DFT results

| crystal | method | remark | donor ionization energy (1+/0) [eV] | (0/1-) acceptor level below the conduction band [eV] |
|---|---|---|---|---|
| substitutional Hf on the N site (Hf_N) in freestanding monolayer h-BN | HSE | the same atoms are lower as another defect; the conduction band edge is a weakly bound state; such values missed their lab check | 4.28 | 1.73 |